Computed values

Within PET-OMAD-S (machine-learned potential), trigonal Cd₆S₃Se₂Te in No. 157 (+3% uniaxial strain along [1-100]) is found to have a V/N of 27.5 Å³/atom.